Calculated properties

Compound; System; Theory; Remark; Result
isolated neutral Sb–Hf atom pair; lowest electronic state found, classical scattering, repulsive part of the potential, vs. center-of-mass energy; scalar-relativistic CCSD(T); not checked against measurements; σm at 100 eV 5.65 Å²
Mg-substituted wurtzite ZnO (66.7% cation-site substitution); (0001)-oriented film at -1% epitaxial strain, biaxial, one Mg32Zn16O48 special quasirandom structure, uniform switching through the hexagonal layered (h-BN-type) phase; LDA; not checked against measurements; "energy barrier to polarisation reversal, ΔEb 199.8 meV per formula unit; energy of the polarization-reversed state with respect to the starting state, for a fixed dopant arrangement -0.3 meV per formula unit"
hydroxylated m-ZrO2(-111) surface (4.5 bridging OH/nm²); full inhibitor layer of trimethoxy(propyl)silane (bound by Si(nPr)(OMe)3 + H* → SiC5H13O2* + CH4O), grafting density 2.3 molecules/nm², 1.33 nm² simulation cell; r2SCAN+rVV10; sensitive to the site; "slab highest occupied molecular orbital (HOMO) energy, E − E_vac -6.00 eV; lowest unoccupied level of the slab relative to vacuum -1.71 eV"
ligand-exchange pathway from SiH2Cl2 + SiH2I2 to SiHCl2I + SiH3I in the gas phase; -; transition-state theory with Eckart tunneling on r2SCAN-D4//ωB97X-D3(BJ); not checked against measurements; "log10 of the high-pressure-limit rate constant (cm³ molecule⁻¹ s⁻¹) at 100 °C -37.3; log10 of the high-pressure-limit rate constant (cm³ molecule⁻¹ s⁻¹) at 200 °C -32.5; log10 of the high-pressure-limit rate constant (cm³ molecule⁻¹ s⁻¹) at 300 °C -29.3; log10 of the high-pressure-limit rate constant (cm³ molecule⁻¹ s⁻¹) at 400 °C -27.1"
pair of neutral Y atoms in vacuum; spin-polarized (unrestricted), lowest state found; scalar-relativistic r2SCAN; -; "net number of unpaired electrons at 0.3 Å 0.00; net number of unpaired electrons at 0.35 Å 0.00; net number of unpaired electrons at 0.4 Å 0.00; net number of unpaired electrons at 0.45 Å 0.00; net number of unpaired electrons at 0.5 Å 2; net number of unpaired electrons at 0.6 Å 2"
the gas-phase reaction BiH2(NCO) → BiH2 + NCO; -; a collision-limit estimate on CCSD(T)//PBE0-D3(BJ); not checked against measurements; "upper limit of log10 k∞ (k∞ in s⁻¹) at 200 °C -13.1; upper limit of log10 k∞ (k∞ in s⁻¹) at 300 °C -7.7; upper limit of log10 k∞ (k∞ in s⁻¹) at 400 °C -4.0"
C2H5* + O* → CH3CH* + OH* step on the (111) surface of Mo; -; harmonic transition-state theory on r2SCAN+rVV10//rev-vdW-DF2; the same calculation in rev-vdW-DF2 missed its lab check on barriers; "base-10 logarithm of the per-site forward rate constant in s⁻¹ at 200 °C and unit coverages 0.9; base-10 logarithm of the per-site forward rate constant in s⁻¹ at 300 °C and unit coverages 3.0; base-10 logarithm of the per-site forward rate constant in s⁻¹ at 400 °C and unit coverages 4.6; log10 of the reverse rate constant in s⁻¹ at 300 °C, per site at unit coverages 8.0"
amorphous In2O3 (a-In2O3); "O atom (neighbours In at 2.18 Å (which has 5 O), In at 2.19 Å (5 O), In at 2.21 Å (5 O), In at 2.24 Å (6 O); 2.32 Å from the defect) at interstitial H (charge -1; as H on metal; nearest metals In at 1.7 Å, In at 2.0 Å, In at 3.0 Å, In at 3.1 Å and In at 3.1 Å)"; HSE06 on r2SCAN geometries; "such values missed their lab check; a learned potential made the glass; usually not the lowest form at this charge; includes a lasting rearrangement of the glass"; "electric quadrupole coupling constant C_Q of the O-17 nucleus -1.56 MHz; quadrupole asymmetry parameter η 0.74"